Computed values

When TaWNiAl$_5$ (Pmm2, No. 25) is calculated with HSE, the computed E$_g$ is 0.00 eV.
When Fe$_4$Pt$_3$Pd$_2$ (C2/m, No. 12) is calculated with EAM (force field), the minimum optical phonon frequency ω$_{min}$ at the Γ point (imaginary modes negative) is 66.62 cm-1.
When O (P4$_2$/mnm, No. 136) (at 1.5 GPa) is calculated with HSE06+D3, the largest local spin magnetic moment μ$_{spin}$ is 0.830 μB.
When C12H8AgN5O3 (C2) (at 1 GPa) is calculated with DFT-LDA, the effective mass of electrons is 2.28 m₀.
When TaNbW$_6$ (Cmmm, No. 65) is calculated with PBEsol+DMFT, the maximum long-time d-shell magnetic moment in the paramagnetic phase is 0.052 μB, the largest unscreened (instantaneous) d-shell local moment is 1.692 μB and the quasiparticle mass renormalisation is 1.007.
We ran GGA-PBEsol on Na$_2$LiWO$_3$Cl$_3$ (R3, No. 146) (remark: doubtful) and found that its hole effective mass (harmonic mean over directions) is 1.129 m₀.
When Ti$_2$CoNiSi$_4$ (Pm, No. 6) is calculated with r²SCAN+rVV10, the electronic DOS in a window of about ±0.2 eV centered on the Fermi energy is 0.387 states/eV per atom.
When V$_3$Cr$_5$ (P4/mmm, No. 123) ((110)-plane biaxial strain: +1%) is calculated with r²SCAN, the electronic DOS in a window of about ±0.2 eV centered on the Fermi energy is 0.601 states/eV per atom and the avg. in-plane stress (+ = tension) is 3.600 GPa.